Q: What does DFT (r2SCAN) give for NiCo2Fe6Y3 (R-3m, #166)?
A: The occupation n_3d per Ni atom is 8.8 and the centroid of the occupied Ni 3d PDOS (E_F = 0) is -2.48 eV.

Q: What does DFT (r2SCAN) give for AgRhLa (Pmma, #51)?
A: The occupation n_4d per Ag atom is 9.8 and the centroid of the occupied Ag 4d PDOS (E_F = 0) is -4.70 eV.

Q: What does DFT (r2SCAN) give for HfPd4Zn2Sn (P4/mmm)?
A: The occupation n_5s per Sn atom is 1.4, the centroid of the occupied Sn 5s PDOS (E_F = 0) is -8.57 eV, the occupation n_5p per Sn atom is 3.1 and the centroid of the occupied Sn 5p PDOS (E_F = 0) is -4.11 eV.

Task: estimate the r²SCAN+rVV10 result for C12H10N2O (Pc, #7).
Answer: occupation n_2p per C atom 2.8, mean energy of the filled carbon 2p states measured from the valence band edge -5.04 eV, occupation n_1s per H atom 0.7, mean energy of the filled hydrogen 1s states measured from the valence band edge -6.15 eV, occupation n_2p per O atom 4.7 and mean energy of the filled oxygen 2p states measured from the valence band edge -3.22 eV

Task: estimate the r²SCAN+rVV10 result for C13H8N2O5 (Fdd2, #43).
Answer: occupation n_2p per C atom 2.8, mean energy of the filled carbon 2p states measured from the valence band edge -4.34 eV, occupation n_1s per H atom 0.7, mean energy of the filled hydrogen 1s states measured from the valence band edge -5.27 eV, occupation n_2p per O atom 4.4 and mean energy of the filled oxygen 2p states measured from the valence band edge -3.02 eV

Q: What does DFT (r2SCAN) give for SnCoFe2C (Cmmm, #65)?
A: The occupation n_3d per Fe atom is 6.7, the centroid of the occupied Fe 3d PDOS (E_F = 0) is -3.02 eV, the occupation n_3d per Co atom is 7.9, the centroid of the occupied Co 3d PDOS (E_F = 0) is -1.82 eV, the occupation n_5s per Sn atom is 1.4 and the centroid of the occupied Sn 5s PDOS (E_F = 0) is -8.96 eV.

Q: What does DFT (r2SCAN) give for YTaRh2Sb2 (Pmn21)?
A: The occupation n_5s per Sb atom is 1.5, the mean energy of the filled antimony 5s states measured from the valence band edge is -10.06 eV, the occupation n_5p per Sb atom is 3.6 and the mean energy of the filled antimony 5p states measured from the valence band edge is -3.37 eV.

Task: estimate the DFT (r2SCAN) result for La3PdSn3 (C2/m).
Answer: occupation n_5s per Sn atom 1.3, centroid of the occupied Sn 5s PDOS (E_F = 0) -7.39 eV, occupation n_5p per Sn atom 2.8 and centroid of the occupied Sn 5p PDOS (E_F = 0) -2.12 eV

Task: estimate the r²SCAN+U result for Ti5Cr5La8Ca2O30 (P-1, #2).
Answer: occupation n_5d per La atom 1.1, mean energy of the filled lanthanum 5d states measured from the valence band edge -5.56 eV, occupation n_4f per La atom 0.2, mean energy of the filled lanthanum 4f states measured from the valence band edge -4.57 eV, occupation n_3d per Cr atom 4.1 and mean energy of the filled chromium 3d states measured from the valence band edge -4.24 eV

Q: What does DFT (r2SCAN) give for Ga2Ni3V (P4/mmm, #123)?
A: The occupation n_4p per Ga atom is 2.5 and the centroid of the occupied Ga 4p PDOS (E_F = 0) is -4.74 eV.

Q: What does DFT (r2SCAN) give for Ba2YB2O6Cl (P2_1/m, #11)?
A: The occupation n_5p per Ba atom is 5.9, the mean energy of the filled barium 5p states measured from the valence band edge is -10.82 eV, the occupation n_4d per Y atom is 1.2, the mean energy of the filled yttrium 4d states measured from the valence band edge is -3.23 eV, the occupation n_2p per B atom is 1.1 and the mean energy of the filled boron 2p states measured from the valence band edge is -4.04 eV.

Q: What does DFT (r2SCAN) give for Er2C3O9 (I2_13, #199)?
A: The occupation n_5d per Er atom is 1.1, the mean energy of the filled erbium 5d states measured from the valence band edge is -3.04 eV, the occupation n_2p per C atom is 1.4, the mean energy of the filled carbon 2p states measured from the valence band edge is -5.23 eV, the occupation n_2p per O atom is 4.7 and the mean energy of the filled oxygen 2p states measured from the valence band edge is -2.51 eV.